First-principles data

underdense amorphous InGaZnO4 of density 5.53 g/cm³, O atom (bonded to 1 In, 1 Ga and 2 Zn; 3.04 Å from the defect) at interstitial H (charge -1; as a hydroxyl; nearest metals Ga at 2.3 Å, Zn at 2.6 Å, In at 2.8 Å, In at 2.8 Å and Zn at 2.9 Å) / r²SCAN (remark: such values missed their lab check; a learned potential made the glass; it may ionize in a larger cell; metals trap two of the electrons, and in HSE06 such forms are almost never as stable as charge +1; includes a lasting rearrangement of the glass) / C_Q(¹⁷O): -2.70 MHz / asymmetry ηQ of the quadrupole coupling tensor: 0.70
trimethyl(pyrrolidino)silane adsorbed on hydroxylated anatase TiO2(001), with 4.7 terminal OH per nm², coverage 0.78 per nm², intact / RPBE-D3//r2SCAN+rVV10 (remark: not checked against measurements; the real surface's reconstruction is left out; at best metastable, as a reacted form is lower in r2SCAN+rVV10) / adsorption energy, defined as E(adsorbate/surface) − E(surface) − E(free adsorbate): -1.03 eV
a-HfO2 slab with 6.7 surface OH per nm², H2 adsorbed on a full inhibitor layer of bis(dimethylamino)dimethylsilane (bound by SiMe2(NMe2)2 + H* → SiC4H12N* + C2H7N; 1.7 per nm²), 1.19 nm² cell / transition-state theory on r2SCAN+rVV10 (remark: this method missed its lab check on layers' densities and losses; one patch of a glass that a learned potential made) / log10 of the desorption prefactor of the molecularly adsorbed species in s⁻¹ at 250 °C: 12.0 / log10 of the rate coefficient for molecular desorption in s⁻¹ at 150 °C: 12.4 / log10 of the rate coefficient for molecular desorption in s⁻¹ at 250 °C: 12.3 / log10 of the rate coefficient for molecular desorption in s⁻¹ at 350 °C: 12.2 / log10 of the rate coefficient for molecular desorption in s⁻¹ at 450 °C: 12.2
gas-phase reaction BH2(NiPr2) → BH3 + iPrN=CMe2 / r2SCAN-D4//PBE0-D3(BJ) (remark: not checked against measurements; the saddle lies below the separated products) / enthalpy of activation, ΔH‡, at T = 298 K for one step: 172.4 kJ/mol
amorphous multicomponent oxide with In, Ga and Zn cations in a mole ratio of 4:2:3, In atom (bonded to 6 O at 2.08 to 2.24 Å), defect-free, quenched sample 5 / r²SCAN (remark: such values missed their lab check, which had only other elements; a learned potential made the glass) / ¹¹⁵In nuclear quadrupole coupling constant (C_Q): -230 MHz / asymmetry ηQ of the quadrupole coupling tensor: 0.42
SiO2 on InGaZnO4 (both amorphous, model 2), interstitial H (charge +1; 5.0 Å into the amorphous InGaZnO4 from the interface; nearest its centre are H at 0.0 Å, O at 1.0 Å and O at 2.0 Å) in a stack / PBEsol on HSE06 geometries (remark: atoms' shifts narrowly missed their lab check; one small model of the interface; includes a wider rearrangement of the stack) / defect-induced O 1s BE shift without final-state effects (mean of 2 atoms 3.2 Å from the defect center): 0.20 eV / Ga 2p ΔBE due to the defect (initial state, single atom, r = 3.2 Å from the defect centre): 0.13 eV
clean Si(001) 2×1, reaction SiH3CH3(g) → SiH2CH3* + H* (dissociative adsorption) at facing atoms of two dimer rows (bare Si and bare Si), 2.36 nm² cell / rev-vdW-DF2//r2SCAN+rVV10 (remark: r2SCAN+rVV10 missed its lab check on barriers; a lower path may exist; a state with two lone dangling bonds may have a lower, spin-polarized form) / Ea from the adsorbed state: 0.04 eV / ETS − E(separated reactants): -0.51 eV / reverse activation barrier Ea(rev): 1.20 eV / overall energy barrier (largest rise from any state to a later one): 0.04 eV
2H-molybdenum disulphide (P63/mmc), C incorporated on the S sublattice complexed with a S vacancy, 2H polytype, at the measured lattice, charge -2, C3v symmetry, local vibrational mode: the 2nd highest of 2 / GGA-PBEsol / harmonic vibrational frequency: 513 cm-1
amorphous ternary oxide containing indium and gallium in a mole ratio of 1 to 2, O atom (bonded to 2 In and 2 Ga; to 1 In and 2 Ga without the defect; 2.99 Å from the defect) at an O vacancy (charge 0; the missing O was bonded to 1 In and 2 Ga; nearest metals Ga at 1.4 Å, Ga at 2.0 Å, In at 2.1 Å, Ga at 3.4 Å and Ga at 3.4 Å) / r²SCAN (remark: such values missed their lab check; a learned potential made the glass) / C_Q(¹⁷O): 3.18 MHz / asymmetry ηQ of the quadrupole coupling tensor: 0.46
amorphous multicomponent oxide with In, Ga and Zn cations in a mole ratio of 1:3:6, O atom (bonded to 3 Ga at 1.91 Å), defect-free, quenched sample 3 / r2SCAN with semicore states (remark: such values missed their lab check; a learned potential made the glass) / C_Q(¹⁷O): 5.58 MHz
interstitial O in a non-crystalline In-Ga-Zn mixed oxide (In:Ga:Zn = 4:1:1 by moles of metal), at a site where it rests at charge 0 as a peroxide ion, with O bonded to In at 2.22 Å, In at 2.30 Å, In at 2.30 Å, and O bonded to In at 2.16 Å, In at 2.17 Å / HSE06 (remark: a learned potential made the glass; not checked against measurements, and a related check on crystals missed; one site in one model; includes a lasting rearrangement of the glass) / E(0/2-) - E_VBM: 1.54 eV
amorphous multicomponent oxide with In, Ga and Zn cations in a mole ratio of 3:1:2, Zn atom (bonded to 4 O; 3.03 Å from the defect) at an O vacancy (charge +2; the missing O was bonded to 1 In, 1 Ga and 2 Zn; nearest metals Ga at 1.9 Å, In at 2.4 Å, Zn at 2.4 Å, Zn at 2.9 Å and Zn at 3.0 Å) / r²SCAN (remark: such values missed their lab check; a learned potential made the glass; includes a lasting rearrangement of the glass) / C_Q (e²qQ/h) of ⁶⁷Zn: 24.6 MHz / asymmetry ηQ of the quadrupole coupling tensor: 0.41
gas-phase dissociation InMe2(NCO)⁺ → InMe(NCO)⁺ + CH3 / ωB97M-V//ωB97X-D3(BJ) (remark: not checked against measurements) / fragmentation energy at 0 K: 0.65 eV
LiF (100), ligand transfer F* + HCl → Cl* + HF, which hands Cl to a top Li atom (originally bonded to 5 F), 1.18 nm² cell / r2SCAN+rVV10 / ZPE(TS) − ZPE(adsorbed state): 0.03 eV / zero-point energy correction to the transition-state energy, relative to the separated reactants: 0.08 eV / ZPVE correction to the adsorption energy before reaction: 0.05 eV / ΔE_ZPE for the reaction, from isolated reactants to isolated products: 0.05 eV
HfAl3 (I4/mmm), C incorporated on the Al sublattice, the 2b Al site, D022 structure / LAK + defect scattering theory (remark: not checked against measurements) / Tr(Δρ0)/(3c) (c → 0): 28.6 μΩ cm per at.%
surface reaction CH3C(O)CHCCHC* + O* ⟶ CH2C(O)CHCCHC* + OH* on the Ru(0001) slab / harmonic transition-state theory on rev-vdW-DF2 (remark: this method missed its lab check on barriers; the barrier may be too low, as DFT didn't follow the whole path) / log10 of the site-normalized forward rate constant in s⁻¹ at unit coverages, 200 °C: -2.4 / log10 of the site-normalized forward rate constant in s⁻¹ at unit coverages, 300 °C: 0.2 / log10 of the site-normalized forward rate constant in s⁻¹ at unit coverages, 400 °C: 2.1 / log₁₀(k_−1/s⁻¹), reverse step, per site with θ = 1 for each reacting adsorbate, T = 300 °C: 3.6
asymmetric 33.6° grain boundary (-2 -13 5)/(-3 -3 2) (Σ33) in CsCl-type RuAl / PBEsol + Landauer transport (remark: the same calculation in r2SCAN missed its lab check on pure metals' clean boundaries; a form of nearly equal energy has another resistance) / specific resistance: 1.26 fΩ m² / mean reflection coefficient for electrons arriving from the (-2 -13 5) grain: 62.4 % / mean reflection coefficient for electrons arriving from the (-3 -3 2) grain: 63.9 % / Landauer conductance divided by cross-sectional area: 0.4997 ×10¹⁵ S/m²
N(CH3)3 adsorbate on the Al/Rh-terminated RhAl(110) facet / rev-vdW-DF2 / ΔZPVE on adsorption: 0.06 eV / Bader net charge Q_ads: -0.09 e / adsorbate-induced work function change, one adsorbate per 1.01 nm²: -1.14 eV / highest harmonic wavenumber of the adsorbate: 3018 cm-1
product complex of the gas-phase protolysis Ir(acac)(CO)2 + N2H4 → Ir(NH2NH)(CO)2 + Hacac, singlet; Hacac: acetylacetone (enol), acac: acetylacetonate / ωB97X-D3(BJ) / H–O distance (bond formed in the reaction): 1.01 Å / Mayer bond index of the H-O bond that the reaction creates: 0.85
monoclinic gallium(III) oxide, oxygen divacancy, on the O site with 3 Ga neighbours at a mean 1.91 Å and the O site with 3 Ga neighbours at a mean 1.87 Å, net spin 0 μB at charge +2 and 1 μB at charge +1 / HSE06 (remark: one charge is never the lowest (negative U); such energies were too low in their lab check) / E_opt (vertical), electron photoionization to the conduction band from charge +1: 2.05 eV
α-cristobalite SiO2(101) with 4.9 single Si-OH groups per nm², reaction O-SiMe2(NMe2)* + OH → O-SiMe2(NMeCH2)* + H2O (hydrogen abstraction by a radical; following O-H* + SiMe2(NMe2)2 → O-SiMe2(NMe2)* + HNMe2; the grafted Si is bonded to one O of the surface), 1.63 nm² cell / r2SCAN+rVV10 / change in zero-point energy from the separated reactants to the separated products: -0.03 eV
gas-phase reaction Ga(OtBu)3 → Ga(OH)(OtBu)2 + Me2C=CH2 / PBE0-D3(BJ) (remark: not checked against measurements) / enthalpy of reaction at 298 K: 67.2 kJ/mol / entropy of reaction, ΔS_rxn (T = 298 K, P = 1 bar): 201 J/(mol K)
the aqueous cleavage of the Si-Si bond of SiH(SiH3)2-SiH3 (a cluster model of silicon) by H3PO4, 3 further explicit waters, etchant at 1 mol/L, direct path with no adduct / r2SCAN-D4/SMD//B3LYP-D4 (remark: this method missed its lab check) / complexation free energy at 25 °C (reactant complex minus separated reactants): 31.2 kJ/mol / ΔGTS vs. isolated reactants (Si–O formation + Si–Si scission + 2 H transfers, T = 25 °C): 145.3 kJ/mol / ΔG of the product complex vs. separated reactants (25 °C): -25.6 kJ/mol
wurtzite Al0.75Sc0.25N with 12.5% In on the cation sublattice, stress-free, one quasi-random Al30Sc12In6N48 cell, single domain / r2SCAN+rVV10 / electronic (clamped-ion) part of the piezoelectric coefficient e33: -0.58 C/m2 / internal-strain contribution to the piezoelectric constant e33: 2.61 C/m2 / clamped-ion component C33 of the elastic tensor: 376 GPa
gas-phase dissociative ionization e⁻ + AlH(NMe3) → AlH⁺ + NMe3 + 2 e⁻ / r2SCAN-D4//ωB97X-D3(BJ) (remark: not checked against measurements) / thermodynamic energy threshold E_thr at 0 K: 8.80 eV
amorphous Si30B8O72 (borosilicate glass, 4 B : 15 Si), reaction Si-O + H2O → Si-OH + H-O of one molecule with one Si-O bond, lowest found in a search over such bonds / r2SCAN on r2SCAN+rVV10 geometries (remark: barely checked against measurements; the glass is a bond-switching model; probably about 0.2 eV too low, to judge by coupled cluster on molecules) / saddle-point energy (isolated molecule + pristine glass taken as zero): 0.55 eV
Zn substituting for one Si atom 4.2 Å beneath the Ru/Si-terminated (110) surface of CsCl-type RuSi / rev-vdW-DF2 / Zn z-coordinate relative to the top atoms of the clean slab (positive towards vacuum): -4.23 Å / off-centre displacement of the zinc atom: 0.02 Å / nearest-neighbor Zn–Ru distance: 2.57 Å / nearest-neighbor Zn–Si distance: 2.88 Å / partial charge on Zn from Bader analysis: 0.42 e / largest host-lattice atomic displacement u_max: 0.07 Å
gaseous [GaI3]2, name: gallium triiodide dimer / binary-encounter-Bethe (BEB) theory on Hartree-Fock orbitals with an ωB97M-V threshold (remark: not checked against measurements) / total electron-impact ionization cross section at 10 eV: 0.190 Å² / total electron-impact ionization cross section at 12 eV: 2.88 Å² / total electron-impact ionization cross section at 15 eV: 9.38 Å² / total electron-impact ionization cross section at 20 eV: 18.4 Å² / total electron-impact ionization cross section at 30 eV: 28.2 Å² / total electron-impact ionization cross section at 50 eV: 33.9 Å²
amorphous ternary oxide containing indium and zinc in a mole ratio of 1 to 5, O atom (bonded to 4 Zn; 3.53 Å from the defect) at interstitial H (charge -1; as a hydroxyl; nearest metals Zn at 2.4 Å, Zn at 2.5 Å, In at 2.6 Å, Zn at 2.7 Å and In at 2.9 Å) / r²SCAN (remark: not checked against measurements; a learned potential made the glass; it may ionize in a larger cell; metals trap two of the electrons, and in HSE06 such forms are almost never as stable as charge +1; without the cell's charged background, about 0.2 eV higher per unit of positive charge; with the core hole its sign may differ) / O 1s XPS binding energy shift (initial-state approximation) referenced to the mean of all O sites in the defect-free film: 0.21 eV / initial-state chemical shift of the O 1s XPS binding energy from the same atom's defect-free value: 0.07 eV
bcc niobium metal / GGA-PBEsol (remark: not checked against measurements) / resistivity–mean free path product, constant-λ approximation: 3.84 ×10⁻¹⁶ Ω m²
yttrium monosilicide (YSi) (Cmcm), 0.2 at.% excess Si / RPBE + transition-state theory with r2SCAN vibrations (remark: the same calculation in r2SCAN missed its lab check on diffusion in compounds; a lower path may exist) / activation energy for net-transport (non-tracer) diffusion of Si along the c axis at 300 °C: 1.94 eV / log₁₀ of the c-axis Si diffusivity for net mass transport (not the tracer diffusivity) in cm²/s at 100 °C: -31.9 / log₁₀ of the c-axis Si diffusivity for net mass transport (not the tracer diffusivity) in cm²/s at 300 °C: -22.9 / log₁₀ of the c-axis Si diffusivity for net mass transport (not the tracer diffusivity) in cm²/s at 400 °C: -20.3
the gas-phase dissociation ZrCpF → ZrF + Cp / PBE0-D3(BJ)//ωB97X-D3(BJ) (remark: not checked against measurements; a ground state's spin is unsure) / bond dissociation energy (BDE) at 0 K: 4.87 eV